When NbNi47Ge16 in I4/mmm, No. 139 is calculated with r2SCAN, the net magnetization is 0.00 μB/atom.